{"compound": "formation of the SnH₂(NH₂)⁺/H⁻ ion pair in electron collisions with free SnH₃(NH₂) molecules", "method": "B2GP-PLYP-D3(BJ)//ωB97X-D3(BJ)", "remark": "not checked against measurements", "thermochemical reaction threshold ΔE(0 K) [eV]": 9.37}
{"compound": "rhombohedral aluminum trifluoride", "system": "Ru dopant on an Al site (Ru_Al)", "method": "DD-RSH-CAM", "full width at half maximum of the emission band at 300 K for electron capture at charge +1 [eV]": 0.93}
{"compound": "wurtzite GaN with Li on 12.5% of the cation sites and Hf on 25% of the cation sites", "system": "stress-free, one quasi-random Ga30Hf12Li6N48 cell", "method": "DFT-PBEsol", "remark": "not checked against measurements", "piezoelectrically stiffened longitudinal sound velocity along the c axis [km s⁻¹]": 5.34}
{"compound": "Li₅Sn₂", "space_group": "No. 166", "system": "r²SCAN geometry", "method": "LAK + Boltzmann transport with a constant mean free path", "remark": "not checked against measurements", "transverse orbital magnetoresistance Δρ/ρ at Bλ = 100 T nm (averaged over three axes) [%]": 0.64, "transverse orbital magnetoresistance Δρ/ρ at Bλ = 1000 T nm (averaged over three axes) [%]": 21, "longitudinal orbital magnetoresistance Δρ/ρ at Bℓ = 100 T nm, averaged over three axes [%]": 0.37, "longitudinal orbital magnetoresistance Δρ/ρ at Bℓ = 1000 T nm, averaged over three axes [%]": 15}